Computed values

Task: estimate the HSE result for Mg6TiO8 [Fm-3m] (-1% uniaxial strain along [001]) (remark: without LO-TO splitting).
Answer: ω_max(Γ) 687 1/cm

Q: What does GGA-PBEsol give for AuZn2Ga [P4/mmm] (remark: without LO-TO splitting)?
A: The ω_max(Γ) is 214 1/cm.

Q: What does HSE give for Ti2SiMoC4 [P3m1] (remark: without LO-TO splitting)?
A: The ω_max(Γ) is 787 1/cm.

Task: estimate the SevenNet-0+D3(BJ) (machine-learned potential) result for C2F6Hg2O6S2 [P-1] (remark: without LO-TO splitting).
Answer: ω_max(Γ) 1169 1/cm